DD-PBE0 on HSE06 geometries gives Sc on Hf's site next to Ti on Hf's site in HfZrO4 (Pc) (polar orthorhombic phase, Hf and Zr in alternate (001) planes, charge 0, spin 1/2, about C1 symmetry, nucleus: O with 1 Hf at 2.02 Å, 1 Zr at 2.13 Å and 1 Sc at 2.16 Å, 2.71 Å from the atom with the most spin) (remark: a lower, rearranged state exists) a Fermi contact hyperfine coupling a_iso of ¹⁷O of -6.35 MHz, an axial component of the ¹⁷O hyperfine tensor, (A∥ − A_iso)/2 of -6.91 MHz and a net spin within the atom's Voronoi cell of 0.039 electrons.
HSE06 predicts that Mo on Zr's site in monoclinic ZrO2 (P21/c) (charge +1, spin 1/2, about C1 symmetry, nucleus: O with 1 Mo at 2.03 Å and 3 Zr at 2.20 to 2.33 Å, 2.03 Å from the atom with the most spin) has a Fermi contact hyperfine coupling a_iso of ¹⁷O of 1.04 MHz, an axial component of the ¹⁷O hyperfine tensor, (A∥ − A_iso)/2 of -3.83 MHz, a ¹⁷O quadrupolar coupling constant CQ of -2.71 MHz, an asymmetry parameter η of 0.76, a net spin within the atom's Voronoi cell of 0.018 electrons and a Np↑ − Np↓ in the atom's PAW sphere of 0.002 electrons.
PBEsol on HSE06 geometries gives a substitutional Sc impurity at the Hf site paired with a substitutional Y impurity at the Hf site in monoclinic hafnium dioxide (P2_1/c) (charge -1, spin 1/2, about C1 symmetry, nucleus: O with 2 Hf at 2.02 to 2.04 Å and 1 Y at 2.29 Å, 2.7 Å from the atom with the most spin) (remark: this charge is never the stable one) a Fermi contact hyperfine coupling a_iso of ¹⁷O of -6.41 MHz, an axial component of the ¹⁷O hyperfine tensor, (A∥ − A_iso)/2 of -13.7 MHz, a ¹⁷O quadrupolar coupling constant CQ of 1.83 MHz and a net spin within the atom's Voronoi cell of 0.089 electrons.
HSE06 predicts that a substitutional Si impurity at the Al site paired with a substitutional Zn impurity at the Al site in sapphire (aluminium oxide) (charge +1, spin 1/2, about C1 symmetry, nucleus: O with 3 Al at 1.84 to 1.95 Å and 1 Zn at 1.92 Å, 2.7 Å from the atom with the most spin) has a Fermi contact hyperfine coupling a_iso of ¹⁷O of -23.8 MHz, an axial component of the ¹⁷O hyperfine tensor, (A∥ − A_iso)/2 of -27.5 MHz, a ¹⁷O quadrupolar coupling constant CQ of -4.19 MHz, an asymmetry parameter η of 0.70, a net spin within the atom's Voronoi cell of 0.160 electrons and a s-orbital spin population in the atom's PAW sphere of 0.004 electrons.
HSE06 predicts that a substitutional Al impurity at the Ga site paired with a substitutional Fe impurity at the Ga site in monoclinic gallia (charge +1, spin 2, on the Ga site with 6 O at a mean 2.00 Å and the Ga site with 6 O at a mean 2.00 Å, about C1 symmetry, nucleus: O with 2 Ga at 1.87 to 1.99 Å, 1 Al at 1.97 Å and 1 Fe at 2.18 Å, 2.18 Å from the atom with the most spin) (remark: the ground state is unsure) has a Fermi contact hyperfine coupling a_iso of ¹⁷O of -12.1 MHz, an axial component of the ¹⁷O hyperfine tensor, (A∥ − A_iso)/2 of -4.09 MHz, a ¹⁷O quadrupolar coupling constant CQ of -2.44 MHz, an asymmetry parameter η of 0.35, a net spin within the atom's Voronoi cell of 0.086 electrons and a s-orbital spin population in the atom's PAW sphere of 0.006 electrons.
PBEsol on HSE06 geometries gives interstitial H next to interstitial H in α-quartz GeO2 (P3121) (charge +1, spin 1/2, about C1 symmetry, nucleus: O with 2 Ge at 1.75 to 1.79 Å, 1.79 Å from the atom with the most spin) (remark: this charge is never the stable one) a Fermi contact hyperfine coupling a_iso of ¹⁷O of -53.2 MHz, an axial component of the ¹⁷O hyperfine tensor, (A∥ − A_iso)/2 of -30.6 MHz, a ¹⁷O quadrupolar coupling constant CQ of 6.35 MHz and a net spin within the atom's Voronoi cell of 0.182 electrons.
DD-PBE0 on HSE06 geometries gives a substitutional Li impurity at the Mg site in magnesia (Fm-3m) (charge 0, spin 1/2, about C4v symmetry, nucleus: O with 6 Mg at 2.08 to 2.14 Å, 2.94 Å from the atom with the most spin, mean of 4 alike) (remark: HSE06, which gave the structure, may spread the hole too far) a Fermi contact hyperfine coupling a_iso of ¹⁷O of -2.56 MHz, an axial component of the ¹⁷O hyperfine tensor, (A∥ − A_iso)/2 of -5.16 MHz, a ¹⁷O quadrupolar coupling constant CQ of -0.78 MHz and a net spin within the atom's Voronoi cell of 0.028 electrons.